First-principles data

formula	symmetry	case	functional	remark	electron effective mass [mₑ]
scandium indium sulfide ScIn3S6	R-3	-	TM	-	0.18
C10H6Se2	P-1	-	rVV10	-	1.33
C22H12S4	P-1	-	r2SCAN+D3(BJ)	-	3.36
ClHSTi	R3m	biaxial ε∥ = +1.6%, (0001) plane	rVV10	-	2.04
barium bismuth copper sulfide BaBiCuS3	Cmcm	-	DFT (r2SCAN)	doubtful	0.39
IrSbTe	P2_13	-	TM	-	0.62
ordered Al0.5Ga0.5NbO4	Cm	-0.5% strain applied along the [001] axis	DFT-PBEsol	doubtful	1.42
cesium gold bromide CsAuBr2	P4/nmm	-	HSE12s	-	0.25
LaO7Si2Y	C2/c	ordering with C2 symmetry, 33% of pairs unlike	MGGAC	-	0.62
NaAgO2	Pmmm	-	PBEsol+D3(BJ)	-	0.58
B2PbS6Sr	R-3	-	DFT-PBEsol	-	0.46
As2Ba3S8	P-3m1	biaxial ε∥ = -0.75%, (0001) plane	mBJ	-	0.46
sodium hexafluorohafnate(IV) (Na2HfF6)	Immm	-	DFT (r2SCAN)	-	4.25
beta-V2O5	P21/m	+3% uniaxial strain along [010]	rev-vdW-DF2	doubtful: the result may have an error that comes from the set-up or the analysis	1.13
C4H4I2	P-1	-	HSE06+D3	-	1.64
tin bismuth lead oxide SnBi2PbO6	R3	cell parameters taken from FeBi2PbO6	DFT-PBEsol	-	0.78
cesium lutetium scandium sulfide Cs2LuScS4	R-3m	-	vdW-DF-cx	-	0.54
cesium rubidium rhenium oxide CsRb2ReO4	P-42_1m	-	DFT-PBEsol	doubtful	2.30
Sc2Se2Te	Immm	-0.5% biaxial strain in the (001) plane	DFT-PBEsol	-	0.41
Hf3SSe5	P31m	-	r2SCAN+D3(BJ)	-	0.51
CdCu2S2Se2Si	C2	[100]–[010] shear strain: +1.5%	DFT-PBEsol	-	0.11
MgAl2O4	Cmce	-	LAK	-	0.38
CdClO2Sb	C2/m	-	DFT-PBEsol	-	0.59
Cs2GeClBr3	Immm	-1% biaxial strain in the (001) plane	DFT-PBEsol	-	0.16